{"formula": "Pt3Se4", "sg": "R-3m", "case": "I substituting for Se (site 2 of 2), 1 in 16", "xc": "HSE06", "remark": "doubtful: it includes the strain energy of another functional's geometry", "substitution energy E_sub [eV]": 0.38}
{"formula": "BGa2Ru2Y", "sg": "P4/mmm", "case": "Co at the Ru position, sublattice concentration 1/8", "xc": "r²SCAN", "substitution energy E_sub [eV]": 0.68}
{"formula": "Pb5S5Se2Sn2", "sg": "Cm", "case": "Bi at the Pb position (site 1 of 5), sublattice concentration 1/15", "xc": "PBEsol", "substitution energy E_sub [eV]": 0.78}
{"formula": "Al3GaIn4Sb8", "sg": "R3m", "case": "Cd at the In position (site 1 of 2), sublattice concentration 1/8", "xc": "r2SCAN+SOC", "remark": "doubtful: it includes the strain energy of another functional's geometry", "substitution energy E_sub [eV]": 0.55}
{"formula": "open-framework Si (Si24)", "sg": "Cmcm", "case": "Re substituting for Si (site 2 of 3), 1 in 36", "xc": "PBEsol", "substitution energy E_sub [eV]": 3.29}
{"formula": "B2K2O6Zr", "sg": "R-3m", "case": "Ca at the K position, sublattice concentration 1/8", "xc": "r²SCAN", "substitution energy E_sub [eV]": 0.63}
{"formula": "α-AuTi", "case": "Mo at the Au position, sublattice concentration 1/16", "xc": "TM", "remark": "doubtful: it includes the strain energy of another functional's geometry", "substitution energy E_sub [eV]": 2.05}
{"formula": "tetragonal InTe", "sg": "I4/mcm", "case": "Hf at the In position (10-fold site), sublattice concentration 1/16", "xc": "TM", "remark": "doubtful: it includes the strain energy of another functional's geometry", "substitution energy E_sub [eV]": 0.59}
{"formula": "Al2Cu2FeHf2Pd", "sg": "Pmm2", "case": "Ni at the Pd position, sublattice concentration 1/4", "xc": "PBEsol", "substitution energy E_sub [eV]": 0.38}
{"formula": "VWTaC3", "sg": "P3m1", "case": "Ti substituting for V, 1 in 4", "xc": "r²SCAN", "substitution energy E_sub [eV]": -1.44}
{"formula": "Au3InPd", "sg": "C2/c", "case": "Cd at the In position, sublattice concentration 1/6", "xc": "HSE06", "remark": "doubtful: it includes the strain energy of another functional's geometry", "substitution energy E_sub [eV]": 0.24}
{"formula": "IrCo4Cu3Al8", "sg": "Pmm2", "case": "Li substituting for Cu (next to 8 Al, 5 Cu and 1 Ir), 1 in 6", "xc": "PET-OMat-S (machine-learned potential)", "substitution energy E_sub [eV]": 0.01}
{"formula": "Ba2Ir2SiSn", "sg": "P4mm", "case": "Bi at the Sn position, sublattice concentration 1/4", "xc": "PBEsol", "substitution energy E_sub [eV]": 0.61}
{"formula": "ordered Mg0.125Cd0.875Te", "sg": "R3m", "case": "Sb at the Te position (site 2 of 8), sublattice concentration 1/24", "xc": "PBEsol", "remark": "doubtful: it relaxed to a cell whose proportions differ from the given one's by over 8%", "substitution energy E_sub [eV]": 1.55}
{"formula": "Cs3SbTe3", "sg": "R3m", "case": "Ge substituting for Sb, 1 in 4", "xc": "PBEsol", "substitution energy E_sub [eV]": 0.59}
{"formula": "Bi2RuZr6", "sg": "P31m", "case": "Hf at the Zr position (14-fold site), sublattice concentration 1/18", "xc": "PET-OMAD-S (machine-learned potential)", "substitution energy E_sub [eV]": 0.08}
{"formula": "CaGe2LaPd4", "sg": "P-6m2", "case": "Al at the Ge position, sublattice concentration 1/8", "xc": "MACE-MPA-0 (machine-learned potential)", "substitution energy E_sub [eV]": -0.32}
{"formula": "K3Au3As2", "sg": "R-3m", "case": "Mg substituting for Au, 1 in 12", "xc": "MACE-MPA-0 (machine-learned potential)", "substitution energy E_sub [eV]": -0.29}
{"formula": "Pt2Se3Te3Ti", "sg": "P3m1", "case": "P at the Te position (site 1 of 3), sublattice concentration 1/12", "xc": "PET-OMat-S (machine-learned potential)", "remark": "doubtful: it includes the strain energy of another functional's geometry", "substitution energy E_sub [eV]": 0.61}
{"formula": "RuIr2Cu2Al4", "sg": "C2", "case": "Fe substituting for Ru, 1 in 4", "xc": "BLYP", "remark": "doubtful: it includes the strain energy of another functional's geometry", "substitution energy E_sub [eV]": -0.56}
{"formula": "tetragonal AlPt3", "sg": "P4/mbm", "case": "Hf at the Al position, sublattice concentration 1/8", "xc": "rev-vdW-DF2", "remark": "doubtful: it includes the strain energy of another functional's geometry", "substitution energy E_sub [eV]": -1.52}
{"formula": "Ti3Ga2N", "sg": "P4132", "case": "P substituting for N, 1 in 4", "xc": "BEEF-vdW", "substitution energy E_sub [eV]": 1.46}
{"formula": "Zr2TaSe6", "sg": "P-1", "case": "Br substituting for Se (next to 2 Ta and 1 Zr), 1 in 24", "xc": "r2SCAN+D3(BJ)", "substitution energy E_sub [eV]": -0.54}
{"formula": "Mg6SrZn4", "sg": "P-6m2", "case": "Pb at the Mg position (12-fold site), sublattice concentration 1/18", "xc": "PBEsol+D3(BJ)", "remark": "doubtful: it includes the strain energy of another functional's geometry", "substitution energy E_sub [eV]": 0.02}